crystal; case; functional; remark; shortest Ti–Cl bond length [Å]; maximum bond distance r_max(Ti–Cl) [Å]; shortest adsorbate–surface Ti–Pt distance [Å]; Ti-Pt bond length to surface (max) [Å]; height z (z = 0 at the top heavy atom of the adsorbate-free surface) [Å]
clean Pt(111); "Ti atom (in Cl3Ti; bonded to 3 Cl, and to 3 Pt of the surface) of the adsorbed product of the step TiCl4 → TiCl3* + Cl*, coverage 0.94 per nm²"; r2SCAN+rVV10; "the program warned about the relaxation's electronic state; the product may have lower forms"; 2.19; 2.28; 2.37; 2.95; 2.2